Simulation summary

PET-MAD-S 1.6 (machine-learned potential) predicts that Pb4CdTeSe4 (space group #87) (remark: doubtful: the cell and its end members may not have kept one structure) has a Pb4CdTe5–Pb4CdSe5 mixing energy (I4/m endmembers as reference) of 9.103 meV/atom.